Simulation summary

formula	case	method	remark	result
amorphous InGaZnO₄ (a-InGaZnO₄)	O atom (bonded to 1 Ga and 2 Zn; 2.49 Å from the defect) at an O vacancy holding two H (charge +2; as one H on metal and a hydroxyl; the missing O was bonded to 2 In, 1 Ga and 1 Zn; nearest metals In at 2.0 Å, Zn at 2.1 Å, Ga at 2.3 Å, In at 2.8 Å and Zn at 3.2 Å)	LAK on r2SCAN geometries	such values missed their lab check; a learned potential made the glass	¹⁷O quadrupole coupling constant (C_Q) 5.35 MHz
amorphous indium gallium oxide with an atomic In:Ga ratio of 1:1	O atom (bonded to 1 In and 2 Ga at 1.81 to 2.12 Å) (the lower in coupling of 2 such), defect-free, melt-quenched sample 4	HSE06 on r2SCAN geometries	such values missed their lab check; a learned potential made the glass	¹⁷O quadrupole coupling constant (C_Q) 4.30 MHz
In-Ga-Zn oxide (amorphous, 5:1:3 metal atomic ratio)	O atom (bonded to 2 In, 1 Ga and 1 Zn; 3.86 Å from the defect) at an O vacancy (charge +2; the missing O was bonded to 4 In; nearest metals In at 2.2 Å, In at 2.4 Å, In at 2.4 Å, In at 2.4 Å and Zn at 3.6 Å)	r²SCAN	such values missed their lab check; a learned potential made the glass	¹⁷O quadrupole coupling constant (C_Q) -2.59 MHz; ηQ 0.65
amorphous indium zinc oxide with an atomic In:Zn ratio of 5:1	O atom (bonded to 2 In and 2 Zn; 3.95 Å from the defect) at interstitial H (charge +1; as a hydroxyl; nearest metals In at 2.6 Å, In at 2.7 Å, In at 2.7 Å, In at 2.8 Å and In at 3.0 Å)	r²SCAN	such values missed their lab check; a learned potential made the glass; the sign means little, as η is near 1	¹⁷O quadrupole coupling constant (C_Q) -1.68 MHz; ηQ 0.91
In-Ga-Zn oxide (amorphous, 4:1:1 metal atomic ratio)	O atom (bonded to 3 In and 1 Ga; 3.19 Å from the defect) at an O vacancy (charge +2; the missing O was bonded to 2 In, 1 Ga and 1 Zn; nearest metals Ga at 2.3 Å, In at 2.3 Å, In at 2.5 Å, Zn at 2.7 Å and In at 3.6 Å)	r²SCAN	such values missed their lab check; a learned potential made the glass; includes a lasting rearrangement of the glass	¹⁷O quadrupole coupling constant (C_Q) 3.86 MHz; ηQ 0.48
amorphous In-Ga-Zn oxide (In:Ga:Zn = 2:2:1)	O atom (bonded to 1 In and 2 Ga; 2.58 Å from the defect) at interstitial H (charge -1; as H on metal; nearest metals In at 1.9 Å, In at 2.0 Å, Ga at 2.6 Å, Ga at 3.1 Å and In at 3.1 Å)	HSE06 on r2SCAN geometries	such values missed their lab check; a learned potential made the glass; usually not the lowest form at this charge	¹⁷O quadrupole coupling constant (C_Q) 6.06 MHz
amorphous gallium zinc oxide with an atomic Ga:Zn ratio of 1:5	O atom (bonded to 4 Zn; 3.11 Å from the defect) at an O vacancy (charge 0; the missing O was bonded to 1 Ga and 2 Zn; nearest metals Ga at 1.6 Å, Zn at 1.6 Å, Zn at 1.7 Å, Zn at 3.2 Å and Ga at 3.3 Å)	r²SCAN	such values missed their lab check; a learned potential made the glass	¹⁷O quadrupole coupling constant (C_Q) 1.72 MHz; ηQ 0.16
amorphous indium gallium oxide with an atomic In:Ga ratio of 3:1	O atom (bonded to 2 In and 1 Ga; 2.53 Å from the defect) at an O vacancy holding two H (charge 0; as two H on metals; the missing O was bonded to 1 In and 2 Ga; nearest metals Ga at 1.9 Å, Ga at 2.0 Å, In at 2.3 Å, In at 3.2 Å and Ga at 3.2 Å)	r²SCAN	such values missed their lab check; a learned potential made the glass	¹⁷O quadrupole coupling constant (C_Q) 5.30 MHz; ηQ 0.37
amorphous Ga₂O₃ (a-Ga₂O₃)	O atom (bonded to 3 Ga; 2.68 Å from the defect) at an O vacancy holding one H (charge -1; as H on metal; the missing O was bonded to 3 Ga; nearest metals Ga at 1.7 Å, Ga at 1.9 Å, Ga at 2.2 Å, Ga at 2.7 Å and Ga at 3.2 Å)	LAK on r2SCAN geometries	such values missed their lab check; a learned potential made the glass; metals trap two of the electrons, and in HSE06 such forms are almost never as stable as charge +1	¹⁷O quadrupole coupling constant (C_Q) 5.52 MHz
In-Ga-Zn oxide (amorphous, 2:1:1 metal atomic ratio)	O atom (neighbours Zn at 1.99 Å (which has 4 O), In at 2.06 Å (5 O), In at 2.18 Å (6 O); 2.84 Å from the defect) at an O vacancy holding one H (charge -1; as H on metal; the missing O was bonded to 2 In and 2 Zn; nearest metals Zn at 1.5 Å, In at 2.1 Å, In at 2.2 Å, Zn at 2.4 Å and In at 3.4 Å)	HSE06 on r2SCAN geometries	such values missed their lab check; a learned potential made the glass; it may ionize in a larger cell; metals trap two of the electrons, and in HSE06 such forms are almost never as stable as charge +1; the sign means little, as η is near 1	¹⁷O quadrupole coupling constant (C_Q) -5.63 MHz; ηQ 0.98
amorphous indium zinc oxide with an atomic In:Zn ratio of 1:1	O atom (bonded to 3 In and 1 Zn; 3.78 Å from the defect) at an O vacancy (charge 0; the missing O was bonded to 3 In; nearest metals In at 1.8 Å, In at 1.9 Å, In at 2.7 Å, Zn at 3.0 Å and Zn at 3.3 Å)	LAK on r2SCAN geometries	such values missed their lab check; a learned potential made the glass	¹⁷O quadrupole coupling constant (C_Q) -2.37 MHz
In-Ga-Zn oxide (amorphous, 1:3:2 metal atomic ratio)	O atom (bonded to 1 In and 2 Ga; 3.92 Å from the defect) at an O vacancy holding two H (charge +2; as one H on metal and a hydroxyl; the missing O was bonded to 1 In, 1 Ga and 2 Zn; nearest metals Ga at 1.7 Å, Zn at 2.1 Å, Zn at 2.3 Å, In at 2.8 Å and Ga at 3.5 Å)	HSE06 on r2SCAN geometries	such values missed their lab check; a learned potential made the glass	¹⁷O quadrupole coupling constant (C_Q) 5.26 MHz